Calculated properties

Task: estimate the DD-RSH-CAM result for Rh on Ga's site in Ga3AlP4 (space group P-43m) (an ordered alloy) (remark: a lower state may be missing).
Answer: zero phonon line (electron capture at charge +1) 1.77 eV, relaxation energy (electron capture at charge +1) 0.26 eV, mean phonon energy (electron capture at charge +1) 28 meV, lower bound on the Huang Rhys factor (electron capture at charge +1) 9.3, classical barrier to nonradiative capture (electron capture at charge +1) 2.16 eV and emission peak if radiative (electron capture at charge +1) 1.51 eV

Q: What does RPBE//rev-vdW-DF2 give for Ti(N(CH3)2)2Cl adsorbed on Si/Ti-terminated Ti5Si3(0001) (remark: the same calculation in rev-vdW-DF2 missed its lab check; the program warned about an electronic state)?
A: The formation energy (against Ti(s), CH4(g), NH3(g), HCl(g) and H2(g)) is 0.84 eV.